Li3CuO2(O2) (Cmcm, #63); GGA-PBE; density ρ: 3.30 g/cm3; energy relative to the most stable decomposition products: 67 meV/atom; cohesive energy Ec: 3.84 eV per atom; DOS at the Fermi level: 0.30 per eV per atom
Cs2LiNdF6 (Fm-3m, #225); GGA-PBE; density ρ: 4.69 g/cm3; energy relative to the most stable decomposition products: 25 meV/atom
Cs2Cu3ZrF12 (R-3m, #166); r²SCAN; net spin moment: 0.06 Bohr magnetons per atom
Li5BrF4 (I4/m, #87); r2SCAN0; formation energy per atom: -2.78 eV per atom